First-principles data

crystal	symmetry	case	expt.	theory	remark	result
NaNbO3	R3c	N substituting for O, 1 in 18	-	r2SCAN+D3(BJ)-ATM	doubtful: it includes the strain energy of another functional's geometry	substitutional energy 5.37 eV
NbMnN	I41md	-	-	DFT (PBE)	-	volume 11.7 Å^3/atom
NbZrHfN3	#156	-	-	SevenNet-0 (machine-learned potential)	without LO-TO splitting	top zone-centre optical mode 523 cm⁻¹
PbHfNP	R3m	sheet, 2 layers	-	PBE+D3(BJ)	-	cleavage energy E_cl 0.73 J m-2
WGeSi	#107	In at the Ge position, 1 in every 9 substituted	-	DFT (r2SCAN)	doubtful: it includes the strain energy of another functional's geometry	substitutional energy 1.26 eV
germanium monoxide	#129	sheet, 1 ML	-	rev-vdW-DF2	-	electron affinity 3.53 eV
Al5W	#182	neutral Al vacancy (site 1 of 3), W-rich case, periodic cell with 48 atoms	-	optB88-vdW	doubtful: it includes the strain energy of another functional's geometry	formation enthalpy 1.19 eV
InSc2YN4	#119	Hf at the Sc position (site 1 of 2), 1 in every 8 substituted	-	PET-MAD-S 1.6 (machine-learned potential)	-	substitutional energy -0.24 eV
tantalum pentoxide(010) slab	#59	thickness t = 13.0 Å	bulk Ta2O5 (phase not stated): band gap 4.0 eV (approximate)	PBE0@PBE	doubtful: the cell's symmetry or starting geometry may have kept it from a lower structure	computed band gap E_g 3.46 eV
germanium dioxide	#182	-	-	DFT (r2SCAN)	-	maximum phonon frequency at Γ (simulation cell) 1090 cm⁻¹
TaTiSi2	R-3m	(11-20) surface, 3.6 Å film	-	DFT (PBEsol)	-	workfunction 4.44 eV
Al4GaInN6	#8	neutral N vacancy (site 5 of 6), supercell of 36 atoms	-	PBE+D3	doubtful: the moment doesn't fit the electron count, so bands are partly filled on this k-mesh	total spin moment m_s of the cell 0.672 Bohr magnetons; maximum local spin moment 0.053 Bohr magnetons
WSSe	#156	As at the Se position (site 2 of 4), doped with 8.33% arsenic	-	PBE+D3(BJ)	-	unit cell dimension a 3.220 Å; cell parameter along the c axis 24.68 Å; average nearest-neighbor distance at the 3-coordinate dopant site 2.546 Å; ΔV_atom/V_atom -0.699 %
Ge2SiN4	#11	neutral Si self-interstitial, supercell of 28 atoms	-	hybrid DFT (HSE06)	-	computed HOMO-LUMO energy gap ΔE_HL 1.765 eV
W2SSe3	P3m1	neutral Se-on-W antisite (next to 6 Se), 24-atom cell, from the pure elements	-	DFT (LDA)	doubtful: it includes the strain energy of another functional's geometry	formation enthalpy 4.98 eV
WMoN2	P63/mmc	neutral N vacancy, 32-atom cell, from the pure elements	-	SevenNet-0 (machine-learned potential)	-	formation enthalpy 1.16 eV
scheelite-type barium tungstate(001) slab	-	thickness t = 12.9 Å	-	HSE06@PBE	-	IP 8.15 eV
ScBiSTe2	#160	sheet, 2 layers thick	-	rVV10	doubtful	workfunction 5.86 eV
K3TaO8	I-42m	neutral K vacancy (4-fold site), 24-atom cell, from the pure elements	-	MACE-MPA-0 (machine-learned potential)	-	formation enthalpy 3.50 eV
WNbS3Te	#156	Ta at the Nb position, 1 in every 4 substituted	-	DFT (LDA)	doubtful	density of electronic states g(E) within roughly 0.4 eV on either side of the Fermi level 0.477 states/eV per atom
Ge3Si(11-20) slab	#160	7.9 Å film with H-terminated surfaces	-	HSE06@PBE	-	computed band gap E_g 1.78 eV
Pb2SeSO6	#6	-	-	DFT (PBEsol)	-	m_h* (harmonic average over directions) 1.871 m0; Voigt–Reuss–Hill shear modulus 20.02 GPa; Young's modulus E in the Hill approximation 53.60 GPa; maximum phonon frequency at Γ (simulation cell) 897.6 cm⁻¹; energy of mixing ΔE_mix (reference states: PbSO3 and PbSeO3, both in space group P21/m) -0.001 meV/atom
famatinite-type Cu3AsSe4	-	-	-	PBE+D3	-	density of electronic states g(E) within roughly 0.4 eV on either side of the Fermi level 0.421 states/eV per atom
In5P4As(100) slab	#44	thickness t = 8.5 Å	-	DFT (PBEsol)	doubtful: it includes the strain energy of another functional's geometry	E_surf 0.67 J m-2
Si2GeC(010) slab	#8	thickness t = 6.9 Å	-	DFT (PBEsol)	-	electron affinity 4.40 eV
TaNbRu6	P4/mmm	neutral Ru vacancy (next to 4 Nb and 8 Ru), 32-atom cell, from the pure elements	-	PET-MAD-S 1.6 (machine-learned potential)	-	formation enthalpy 1.95 eV
zinc-blende boron antimonide(110) slab	-	thickness t = 3.7 Å	-	RPBE	-	electron affinity 3.92 eV
Cu3Au-type PtNi3(111) slab	-	thickness t = 8.3 Å	-	DFT (PBEsol)	-	avg. NN distance r_NN 2.505 Å; slab thickness between the outermost nuclei 6.254 Å; minimum interatomic distance 2.487 Å
tungsten diselenide	-	neutral W vacancy in a sheet, supercell of 36 atoms	-	DFT (PBE)	-	out-of-plane distance between the outermost atoms 3.386 Å; average outward relaxation of the first-neighbor shell around the defect 0.008 Å; maximum host-atom displacement 0.067 Å
Sn3GeC4	Pm	-	-	rev-vdW-DF2	doubtful: it includes the strain energy of another functional's geometry	energy of mixing ΔE_mix (reference states: GeC and SnC, both in space group R-3m) 43.27 meV/atom
α-ThSi2-type lanthanum disilicide	-	Ga at the Si position, 1 in every 20 substituted	-	PET-OMAD-S (machine-learned potential)	-	substitutional energy -0.32 eV
CrMnGe2(110) slab	#225	thickness t = 8.2 Å	-	DFT (PBE)	-	density of electronic states g(E) within roughly 0.2 eV on either side of the Fermi level 0.630 states/eV per atom; spin polarization ratio near the Fermi energy -20.46 %; maximum local spin moment 2.953 Bohr magnetons